Computed values

1. elpasolite (AlNaK2F6): r²SCAN+rVV10 static permittivity 5.8
2. RbH (rubidium hydride) in P63/mmc, #194: r²SCAN static permittivity 5.3
3. TiK2O2S in C2/c, #15: HSE06 static permittivity 13.9
4. Rb2AuP (rubidium gold phosphide) in Cmcm, #63: r²SCAN+rVV10 static permittivity 10.8
5. Sr2YNbO6 in P21/c: r²SCAN static permittivity 30.7; vs lab value: static permittivity 32 (ceramic, microwave frequency)
6. LiTlHfTe3 (lithium thallium hafnium telluride) in Cmcm, #63: r²SCAN static permittivity 45.7
7. B3 AlP: r²SCAN static permittivity 9.5; vs lab value: static permittivity 9.8 (zincblende, 298 K)
8. BaNb2O6 (barium niobium oxide) in C2/m, #12: r²SCAN+rVV10 static permittivity 26.5; vs lab value: BaNb2O6 (orthorhombic): static permittivity 30 (ceramic, at microwave frequencies)